{"compound": "GaN", "system": "vacancy–zinc defect pair (VGa–ZnGa), charge -1, spin 3/2, about C1 symmetry", "method": "r2SCAN on HSE06 geometries", "spin population summed over all Ga atoms [electrons]": -0.05, "spin population summed over all N atoms [electrons]": 3.03, "spin population summed over all Zn atoms [electrons]": 0.01}